| formula | space group | case | functional | remark | result |
|---|---|---|---|---|---|
| rutile tin dioxide | P4₂/mnm | Tc-for-Sn substitution, charge 0, spin 3/2, about D2h symmetry, nucleus: Sn with 6 O at 2.06 to 2.07 Å, 3.71 Å from the atom with the most spin, mean of 4 alike, the higher in isotropic coupling's size of 2 such | DFT-HSE06 | - | net spin on the atom (in its Voronoi cell) 0.003 electrons; net s spin on the atom (in its PAW sphere) 0.002 electrons; net p spin on the atom (in its PAW sphere) 0.001 electrons; net d spin on the atom (in its PAW sphere) 0.001 electrons |
| 4H-silicon carbide | P6₃mc | Nb-for-Si substitution, most stable geometry for each charge state | DFT-HSE06 | not checked against measurements | lowest principal value of the elastic dipole (positive if it expands the crystal) (charge 0) 6.8 eV; middle principal value of the elastic dipole (positive if it expands the crystal) (charge 0) 13.0 eV; highest principal value of the elastic dipole (positive if it expands the crystal) (charge 0) 16.8 eV |
| amorphous SiO₂ with 4.1 F/nm² | - | ligand transfer F* + Ga(CH3)3 → CH3* + GaF(CH3)2, which hands CH3 to a top Si atom (originally bonded to 3 O and 1 F), cell area 1.45 nm² | transition-state theory on rev-vdW-DF2//r2SCAN+rVV10 | r2SCAN+rVV10 missed its lab check on barriers; one patch of a glass that a learned potential made; the surface is metastable, as it has a lower form | log10 of the rate of crossing the barrier in s⁻¹ (from the gas at 1 Torr, per free site, 150 °C) -11.9; log10 of the rate of crossing the barrier in s⁻¹ (from the gas at 1 Torr, per free site, 250 °C) -9.8; log10 of the rate of crossing the barrier in s⁻¹ (from the gas at 1 Torr, per free site, 350 °C) -8.4; log10 of the rate constant of crossing the barrier in s⁻¹ (from the adsorbed state, 150 °C) -5.6; log10 of the rate constant of crossing the barrier in s⁻¹ (from the adsorbed state, 250 °C) -2.5; log10 of the rate constant of crossing the barrier in s⁻¹ (from the adsorbed state, 350 °C) -0.5 |
| WC (tungsten carbide) | P-6m2 | interstitial B diffusion, path through substitutional B formed by C kick-out, along the minimum-D direction [001] | r2SCAN+rVV10 + harmonic transition-state theory on rescaled r2SCAN geometries and vibrations | not checked against measurements; a lower path may have been missed | log10 of the diffusivity in m²/s (100 °C) -80.1; log10 of the diffusivity in m²/s (400 °C) -47.0; log10 of the diffusivity in m²/s (800 °C) -31.6; activation energy of diffusion (Arrhenius slope at 400 °C) 5.50 eV; log10 of the diffusion prefactor D0 in m²/s (400 °C) -5.8 |
| MgZnO₂ (Pmc21) with Ce replacing 12.5% of the Zn atoms, i.e. 2.6×10²¹ Ce atoms per cm³ | - | long-range-ordered alloy, regularly spaced neutral dopants, constrained to the pristine r2SCAN cell, no SO coupling | HSE06 on r2SCAN geometries | this method missed its lab check | Fermi level above the valence band edge 5.353 eV; rise of the absorption edge 1.535 eV; optical effective mass of the electrons 0.582 m_e; unscreened plasma energy 2.51 eV |
| amorphous InGaZnO_x (In/Ga/Zn molar ratio 5/1/6) | - | Zn atom (neighbours O at 1.99, 2.01 and 2.12 Å; H at 1.87 Å; nearest metal Zn at 2.64 Å; 1.87 Å from the defect) at an O vacancy with one H 2.1 Å away (charge -1; as H on metal; the missing O was bonded to 2 In and 2 Zn; the metals nearest to the vacant site are In at 1.4 Å, Zn at 2.2 Å, Zn at 2.6 Å, Zn at 2.7 Å and In at 2.7 Å) | r2SCAN ΔSCF | not checked against measurements; a learned potential made the glass; the structure isn't a minimum in HSE06; it may ionize in a larger cell; metals trap two of the electrons, and in HSE06 such forms are almost never as stable as charge +1; without the cell's charged background, about 0.2 eV higher per unit of positive charge | core-level Zn 2p binding-energy shift (relative to its element's mean in the defect-free film) 0.20 eV |
| clean β-Si₃N₄(0001) slab | - | C atom (bonded to 2 H, C and Ga; one of 2 alike) of intact adsorbed GaEt3, at a coverage of 0.67/nm² | r2SCAN on r2SCAN+rVV10 geometries | the surface is metastable, as it has a lower form; partly dissociated, with a bond stretched by over 18%; at best metastable, as a reacted form is lower | Bader charge of C (ground state) -0.37 e; Bader charge of C (with the core hole, counting its charge) -1.19 e; adsorbate's gain of Bader electrons with the core hole (which overstates the charge transfer) 0.20; range of the initial-state C 1s shifts over the like atoms (highest less lowest) 0.27 eV |
| the reaction CH3OH* → CH3* + OH* on Ru(0001) precovered with 0.6 cymene per nm² | - | 1.59 nm² cell, cymene: p-cymene | harmonic transition-state theory on RPBE//rev-vdW-DF2 | - | log10 of the forward rate constant in s⁻¹ (200 °C) -5.1; log10 of the forward rate constant in s⁻¹ (300 °C) -1.8; log10 of the forward rate constant in s⁻¹ (400 °C) 0.5; log10 of the backward rate constant in s⁻¹ (300 °C, per site at unit coverages) -6.8; log10 of the reaction probability per collision from the gas (300 °C, if the layer doesn't block it) -18.5 |
| initially bare Ir(100), after adsorbing 13.6 O per nm² | - | 1.18 nm² cell | rev-vdW-DF2//r2SCAN+rVV10 | r2SCAN+rVV10 missed its lab check on level shifts | work function 7.49 eV; change in work function from the unmodified surface 1.68 eV |
| the reaction BH2I* → BH2* + I* on Mo(111) | - | - | harmonic transition-state theory on r2SCAN+rVV10//rev-vdW-DF2 | the same calculation in rev-vdW-DF2 missed its lab check on barriers; no saddle was found on the path | log10 of the forward rate constant in s⁻¹ (200 °C) 12.8; log10 of the forward rate constant in s⁻¹ (300 °C) 13.0; log10 of the forward rate constant in s⁻¹ (400 °C) 13.1; log10 of the reaction probability per collision from the gas (300 °C) 0.0 |
| HfO₂ (hafnia) | Pca2₁ | complex formed by an Al-for-Hf substitution and interstitial H, charge +1, spin 1/2, about C1 symmetry, nucleus: Al with 5 O at 1.85 to 1.97 Å and 1 H at 2.12 Å, part of the defect, 2.47 Å from the atom with the most spin | r2SCAN on HSE06 geometries | a lower, rearranged state exists; the electron may be partly the host's own; the isotropic part lacks core polarization | isotropic ²⁷Al hyperfine coupling a -7.70 MHz; axial ²⁷Al hyperfine coupling b (A∥ = a + 2b) 0.69 MHz |
| HfZrO4 | Pc | Si on Hf's site next to Si on Hf's site, polar orthorhombic phase, Hf and Zr in alternate (001) planes, charge 0, C1 symmetry, further mode above the host's phonon bands: the only one, largest on an O with 1 Hf, 2 Zr and 2 O as neighbours | DFT-r2SCAN | - | harmonic wavenumber 817 cm-1 |
| amorphous In-Ga-Zn oxide (In:Ga:Zn = 1:3:6) | - | O atom (bonded to 1 In, 2 Ga and 1 Zn; 4.00 Å from the defect) at an O vacancy holding two H (charge +2; as one H on metal and a hydroxyl; the missing O was bonded to 3 In and 1 Zn; nearest metals In at 2.2 Å, In at 2.4 Å, Zn at 2.5 Å, In at 3.1 Å and In at 3.2 Å) | DFT-r2SCAN | not checked against measurements; a learned potential made the glass; without the cell's charged background, about 0.2 eV higher per unit of positive charge; with the core hole its sign may differ | initial-state O 1s binding-energy shift (relative to its element's mean in the defect-free film) 0.96 eV; initial-state O 1s binding-energy shift (relative to the same atom without the defect) 0.05 eV |
| Si(100)(2×1) with 0.5 ML NH₂ and 0.5 ML H paired on each dimer, with NH₂ confined to one side of the row | - | I atom (bonded to Si) of intact adsorbed SiH2I2, at a coverage of 0.85/nm² | r2SCAN ΔSCF on r2SCAN+rVV10 geometries | not checked against measurements; at best metastable, as a reacted form is lower | core-level I 3d5/2 binding-energy shift (relative to I bonded to Si in gaseous SiH2I2) -2.43 eV; initial-state part of the I 3d5/2 shift (relative to I bonded to Si in gaseous SiH2I2) -1.00 eV; final-state (screening) part of the I 3d5/2 shift (relative to I bonded to Si in gaseous SiH2I2) -1.43 eV |
| (100)-(2×1) Si₀.₅Ge₀.₅ with one F on each dimer atom | - | etch step F(g) → F (on its neighbour Si), with the surface's Si-Si parted (the first reaction of F• near the Ge-Si back bond of (*Ge)(*Si)(*SiF)GeF), near the site: one Si atom starts bonded to Si at 2.34, Si at 2.37, Si at 2.37, Ge at 2.40 Å, 1.22 nm² cell | rev-vdW-DF2//r2SCAN+rVV10 | not checked against measurements; one random arrangement of the alloy | reaction energy (from the separated reactants to the product) -3.57 eV |
| O vacancy with added 2 H near the interface of amorphous SiO₂ on amorphous InGaZnO₄ (model 2) | - | 1.2 Å into the a-InGaZnO₄ from interface 1 | DFT-HSE06 | one site in one model; the defect moves or rebonds away from this site; an unsure charge correction; a lower structure may be missing; the passivant doesn't stay bonded at the defect; includes a wider rearrangement of the stack; not checked against measurements | binding energy (positive if bound) relative to 2 free H atoms (charge +2 before and after) 2.34 eV |
| SiI3N(C(CH3)(NCH(CH3)2))(CH(CH3)2) adsorbed on Ni/Si-terminated NiSi(010) (axes b < a < c) | - | - | r2SCAN+rVV10//rev-vdW-DF2 | the same calculation in rev-vdW-DF2 missed its lab check; the surface itself rearranges; a lower, chelated state may have been missed | adsorption energy (negative if bound) -1.00 eV; formation energy (against CH4(g), NH3(g), SiH4(g), HI(g) and H2(g)) 3.91 eV |
| Ge(C₂H₃NO₂)(OH)₄²⁻ (aq) | - | octahedral, singlet, ligand bound by 1 O on N and 1 carbonyl O; ligand, in any protonation state: acetohydroxamate | B3LYP-D4/C-PCM with 12 explicit outer waters | - | mean bond length from Ge to the ligand's O on N 1.948 Å; mean bond length from Ge to the ligand's carbonyl O 1.997 Å; mean bond length from Ge to hydroxide 1.889 Å; number of hydrogen bonds donated to the outer waters 1; number of hydrogen bonds accepted from the outer waters 10 |
| fluorinated wurtzite ZnO(0001), with 5.6 bridging F per nm² | - | recoil ejection of F from the surface, kick along the outward normal to the F atom, which has 3 F-Zn bonds to the surface and lies 0.01 Å below the highest atom, 1.08 nm² cell at 0 K | r2SCAN molecular dynamics | not checked against measurements; the fragment may still share charge with the slab where its flight was stopped | outward kinetic energy left to the F once it has escaped (estimated after a recoil of 5.553 eV) 0.16 eV |
| rhombohedral BTO | - | Si-for-O substitution, at the chemical-potential limit giving the lowest formation energy, Δμ(Si) = -0.73 eV, Δμ(O) = -5.09 eV (elemental references) | r2SCAN with HSE06 band edges | not checked against measurements | formation energy with Fermi level at valence band top (charge +4) -8.24 eV; formation energy with Fermi level at valence band top (charge +3) -4.75 eV; formation energy with Fermi level at valence band top (charge +2) -1.89 eV; formation energy with Fermi level at valence band top (charge +1) 2.01 eV; formation energy with Fermi level at valence band top (charge 0) 5.32 eV |
| amorphous InGaZnO_x (In/Ga/Zn molar ratio 2/3/1) | - | O atom (bonded to 2 In and 1 Ga; 2.67 Å from the defect) at an O vacancy holding two H (charge 0; as two H on metals; the missing O was bonded to 1 In and 2 Ga; nearest metals In at 1.9 Å, Ga at 2.0 Å, Ga at 2.5 Å, Ga at 3.2 Å and Ga at 3.6 Å) | DFT-r2SCAN | not checked against measurements; a learned potential made the glass; includes a lasting rearrangement of the glass; with the core hole its sign may differ | initial-state O 1s binding-energy shift (relative to its element's mean in the defect-free film) -0.31 eV; initial-state O 1s binding-energy shift (relative to the same atom without the defect) 0.05 eV |
| thermal ALD of MoSi2 on Si-terminated hexagonal MoSi2(10-11) from Mo((CH3)3CN)2(N(CH3)2)2, then SiH3N(CH3)2 | - | doses: 10 Pa for 2 s then 100 Pa for 10 s, with 5 s purges | a mean-field microkinetic model on r2SCAN+rVV10//rev-vdW-DF2 (worse than guessing on published processes) | this model missed its lab check; growth from the precursor alone may be false; the model has no sink for the precursor's carbon, so any that stays limits growth; saturation is unsure, as dense layers rebuild the surface; self-limited growth, off the film's composition, with solid Si3N4 favoured | net Mo growth per cycle (300 °C) 0.68 atoms/nm²; net Si growth per cycle (300 °C) 0.00 atoms/nm² |
| InGaZnO₄ (IGZO) | P2/m | complex formed by a Mg-for-Zn substitution and a N-for-O substitution, ordered cation arrangement, at the O site with 2 Ga and 2 Zn nearest neighbours, mean distance 1.99 Å, net magnetization 1 μB in charge state +2 and 0 μB in charge state +1, metastable structure in charge state +1 | DD-r2SCAN | one charge is never the lowest (negative U); the pair isn't bound at some charges; such values missed their lab check | relaxation energy (charge +2, from the geometry of charge +1) 1.35 eV; Huang Rhys factor (charge +2, from the geometry of charge +1) 32; effective phonon energy (charge +2, along the +2/+1 configuration coordinate) 38 meV; relaxation energy (charge +1, from the geometry of charge +2) 1.39 eV; Huang Rhys factor (charge +1, from the geometry of charge +2) 36; effective phonon energy (charge +1, along the +2/+1 configuration coordinate) 35 meV |
| GaN (gallium nitride) | - | complex formed by a F-for-N substitution and an In-for-Ga substitution, +1 charge state, S = 1/2, symmetry close to Cs | r2SCAN on HSE06 geometries | this charge is never the stable one | net spin on all the F atoms 0.13 electrons; net spin on all the Ga atoms 0.15 electrons; net spin on all the In atoms 0.31 electrons; net spin on all the N atoms 0.41 electrons |